Calculated properties

[HSE06+rVV10 on r²SCAN+rVV10 geometries] one Cr atom on free-standing graphene with a divacancy whose 4 rim atoms each carry one H (remark: the same calculation in r2SCAN+rVV10 missed its lab check; a lower state that displaces an atom of the sheet isn't counted): binding energy (at its deepest site, against the free atom, positive if bound) = 0.29 eV, energy relative to an adatom on the pristine sheet (at its deepest site) = -0.04 eV
[HSE06 hybrid DFT] O interstitial in a Ti₃AlC(001)/monoclinic HfO₂(001)/Ti₃AlC(001) stack, d = 1.9 Å from the electrode's outermost plane, interface 1, 7.5×10¹³ cm^-2 (remark: one site in one model; run without spin): number of Bader electrons that the electrode gains from the defect = -0.83, Bader charge of the O atom = -1.55 e
[B3LYP-D4/C-PCM] second intermediate (IM2) in Si-N bond cleavage by HF(aq) in silicon nitride modeled as the cluster Si(OH)₂F-NHSiH₃, 3 further explicit waters, etchant at 1 mol/L, associative path; at this point: adduct: Si-N distance (bond to the leaving group) = 1.985 Å
[HSE06 on r²SCAN+rVV10 geometries] isolated slab with 6 metal-atom layers built from bulk P21/c Hf₀.₅Zr₀.₅O₂ in the (001) orientation, alternating Hf/Zr layers, 1 substitution(s) of 2 Cl for one O per 27 Å² cell on each side (remark: this method missed its lab check; the k-mesh can miss a band edge): ionisation energy (from the bulk band edge, face with the higher vacuum level) = 9.33 eV, ionisation energy (from the bulk band edge, face with the lower vacuum level) = 8.89 eV
[DD-RSH-CAM] alpha-quartz GeO2 in P3121, F on O's site (remark: the host's gap may be too wide; this method missed its lab check): transition level above valence band (+1/-1) = 6.20 eV, transition level below conduction band (+1/-1) = 2.46 eV
[r²SCAN+rVV10//rev-vdW-DF2] the reaction Al(N(CH3)2)(CH3)* → Al(CH3)* + N(CH3)2* on Mo(111) (remark: the same calculation in rev-vdW-DF2 missed its lab check): activation barrier from the adsorbed reactant = 0.54 eV
[ωB97M-V//ωB97X-D3(BJ)] gas-phase ion-pair formation e⁻ + InCl2(OMe) → InCl2⁻ + OCH3⁺ (rearranged) + e⁻ (remark: not checked against measurements): thermochemical threshold energy at 0 K = 6.70 eV
[PBE0-D3(BJ)//ωB97X-D3(BJ)] removal of one bromine atom from an isolated BClBr₂ molecule to leave BClBr (remark: not checked against measurements): bond dissociation energy at 0 K = 4.21 eV
[r²SCAN+rVV10//rev-vdW-DF2] CH₃NH* fragmentation step giving CH₃* + NH* on a θ-CuAl₂(001) slab terminated by Al (remark: not checked against measurements): reaction energy (each species adsorbed separately) = -0.82 eV
[ωB97M-V//ωB97X-D3(BJ)] gas-phase dissociation CH2OMe⁺ → CH3OCH + H⁺, parent molecule: methoxymethyl radical (remark: not checked against measurements): dissociation energy at 0 K = 9.89 eV
[HSE06 hybrid DFT] δ-AuSn, geometry optimized at the r²SCAN level: product ρλ of resistivity and mean free path (constant mean free path, along a) = 10.4 ×10⁻¹⁶ Ω m², product ρλ of resistivity and mean free path (constant mean free path, along c) = 12.3 ×10⁻¹⁶ Ω m², product ρλ of resistivity and mean free path (constant mean free path, from the conductivity's mean over directions) = 11.0 ×10⁻¹⁶ Ω m²
[transition-state theory on r²SCAN+rVV10] bare (0001) face of ruthenium, reaction Hf(NEtMe)4 → Hf(NEtMe)3* + NEtMe* (Hf(NEtMe)4 = tetrakis(ethylmethylamido)hafnium) at a full inhibitor layer of acetylacetone (enol) (bound by Hacac → C5H7O2* + ½ H2; 2.5 per nm²), supercell area 1.57 nm², p_gas = 10 Pa (remark: not checked against measurements; the inhibitors move aside, over an unknown barrier; with estimated vibrations): log10 of the net rate per site in s⁻¹, ignoring competing reactions (150 °C) = -13.5, log10 of the net rate per site in s⁻¹, ignoring competing reactions (250 °C) = -12.3, log10 of the net rate per site in s⁻¹, ignoring competing reactions (350 °C) = -11.4